perovskite-phase NaTaO3 ((001) film at -3% biaxial strain, space group Pna21, pseudocubic axes a ≤ b) was studied in DFT-LDA (remark: not checked against measurements), where its mean polar displacement of Ta along a equals 0.000 Å, its mean polar displacement of Ta along b equals 0.000 Å and its mean polar displacement of Ta along c equals 0.056 Å.

perovskite-phase KTaO3 ((001) epilayer, +1% equibiaxial strain, Amm2, pseudocubic axes chosen so that a ≤ b) was studied in DFT-LDA (remark: not checked against measurements), where its mean polar displacement of Ta along a equals 0.037 Å, its mean polar displacement of Ta along b equals 0.037 Å and its mean polar displacement of Ta along c equals 0.000 Å.